First-principles data

Compound; Functional; Remark; Log10 of the forward rate constant in s⁻¹ (200 °C, per site at unit coverages); Log10 of the forward rate constant in s⁻¹ (300 °C, per site at unit coverages); Log10 of the forward rate constant in s⁻¹ (400 °C, per site at unit coverages); Log10 of the backward rate constant in s⁻¹ (300 °C, per site at unit coverages)
reaction RuCp2* + H* → Ru(Cp)* + CpH* on Ru(10-15); harmonic transition-state theory on rev-vdW-DF2; "this method missed its lab check on barriers; only an estimate, as no saddle converged"; -1.8; 0.9; 2.8; -7.9